DFT results

Pd-Ga compound Pd5Ga3 [Pbam, No. 55], neutral V_Pd, palladium-rich environment
functional: r2SCAN
E_form: 1.30 eV

half-Heusler ScPdSb, (210) face
functional: r2SCAN
E_surf: 1.36 J m-2

Ca7GaRu16O48 (calcium gallium ruthenium oxide) [P-31m, No. 162]
functional: r2SCAN
shear modulus: 50 GPa
modulus of elasticity in tension: 130 GPa

Ca-Pd-Cu compound Ca2Pd3Cu [R-3m, No. 166], (01-15) face
functional: r2SCAN+rVV10
electron work function: 3.46 eV

HfNb3C4 [Pm-3m], dilute P solute
functional: r2SCAN
solution energy of P on the C site: 0.95 eV
solution energy of P on the C site at saturation: 1.98 eV
relaxation volume of P on the C site: 11.0 Å3

CuSbTe [C2/m, No. 12]
functional: r2SCAN+rVV10
ρ: 6.21 g/cm3
energy relative to competing phases: 100 meV per atom
cohesion energy: 3.12 eV per atom
density of states at the Fermi level: 0.09 per eV per atom

CaHg3Cd8S12 [P1]
functional: HSEsol
magnetic moment: 0.00 μ_B/atom

Cu3Hg2Ga3Te8 (copper mercury gallium telluride) [P-4, No. 81]
functional: r2SCAN+rVV10
volume: 28.7 Å³ per atom

monoclinic nickel tungstate, (010) face, on: cation, u: Ni 0
functional: r2SCAN+U with 0 eV on Ni
ΔE_ads(CO) at a metal/metalloid cation site: -0.68 eV
ΔE_ads(H2O) at a metal/metalloid cation site: -0.99 eV
cation-site adsorption energy of CO relative to that of H2O: 0.31 eV

Nb-Cu compound NbCu2 [Immm, No. 71]
functional: r2SCAN
ρ: 8.88 g/cm3
cohesion energy: 4.62 eV per atom
density of states at the Fermi level: 0.404 per eV per atom

Mg4CdTe5 (magnesium cadmium telluride) [I-4, No. 82], gap: HSE06, wavelength: 589, thickness: 500
functional: r2SCAN
calculated Kane energy at the minimum direct band gap: 12.28 eV

La3SnSi (lanthanum tin silicide) [I4/mcm, No. 140]
functional: r2SCAN+rVV10
remark: the magnetic order is undecided
magnetic moment: 0.11 μ_B/atom